{"compound": "tetragonal In2Pd", "space_group": "I4/mcm, #140", "method": "v2-sregTM", "remark": "doubtful", "mean density of states in a window of roughly ±0.2 eV centred on E_F [states/eV per atom]": 0.368}
{"compound": "orthorhombic GaInRu", "space_group": "Cmcm, #63", "method": "DFT (r2SCAN)", "theoretical VBM–CBM gap [eV]": 0.00}
{"compound": "tetragonal NiRhTaZn(100) slab", "space_group": "I-4m2, #119", "system": "7.7 Å thin film", "method": "PET-OMat-S (machine-learned potential)", "surface energy [J/m^2]": 2.09}
{"compound": "chalcopyrite AlLiTe2(110) slab", "system": "11.2 Å thin film", "method": "DFT-PBEsol", "EA [eV]": 3.68}
{"compound": "Ba2CoMoO6", "space_group": "Fm-3m", "system": "Nb substituting for Mo, 1 in 4", "method": "DFT-PBEsol", "ΔE_sub [eV]": -1.88}
{"compound": "triclinic BiGaSb2Te6", "space_group": "P1, #1", "method": "r²SCAN+rVV10", "remark": "doubtful: the cell's symmetry or starting geometry may have kept it from a lower structure", "mean density of states in a window of roughly ±0.4 eV centred on E_F [states/eV per atom]": 0.176}
{"compound": "cubic Cu3SbSe4", "space_group": "P-43m, #215", "system": "neutral copper vacancy (VCu), 32 atoms per supercell, pure elements as reference", "method": "DFT (r2SCAN)", "formation energy [eV]": 0.64}
{"compound": "hexagonal Cr2MoN4V(11-20) slab", "space_group": "P-6m2, #187", "system": "4.1 Å thin film", "method": "DFT (r2SCAN)", "remark": "doubtful: differences from other cells or methods may come from unequal k-meshes, smearings or other settings", "largest local magnetic moment (spin contribution) [μB]": 1.891}
{"compound": "Ag5Cu2Al7", "space_group": "P-6m2", "method": "hybrid DFT (HSE06)", "E_form [eV atom⁻¹]": -0.06}
{"compound": "orthorhombic In2TiV3", "space_group": "Amm2, #38", "method": "DFT-PBEsol", "B_0 [GPa]": 137}
{"compound": "HfSnS4", "space_group": "P21/m", "method": "SCAN", "remark": "doubtful: it includes the strain energy of another functional's geometry", "E_form [eV atom⁻¹]": -1.11}
{"compound": "VIr5", "space_group": "Cmmm", "system": "(100) surface, 5.7 Å film", "method": "hybrid DFT (HSE06)", "remark": "doubtful: it includes the strain energy of another functional's geometry", "surface energy [J/m^2]": 3.63}